Calculated properties

crystal & case & method & N–N separation in the transition state of the bond undergoing scission [Å] & magnitude of the imaginary frequency at the transition state in the rigid-slab approximation [cm^-1] & Bader charge on the adsorbate in the transition state (net) [e] & ZPE correction to E$_{a}$,fwd [eV] \\
\hline
N$_{2}$H$_{4}$* dissociation to 2 NH$_{2}$* on Ru(0001) pre-covered with 5.9 O atoms/nm² & surface cell area 1.02 nm² & rev-vdW-DF2 & 1.95 & 325 & -0.05 & -0.11 \\
the reaction N2H4* → 2 NH2* on Rh(111) precovered with 3.0 PF3 per nm² & 1.01 nm² cell & rev-vdW-DF2 & 2.27 & 110 & -0.13 & -0.16 \\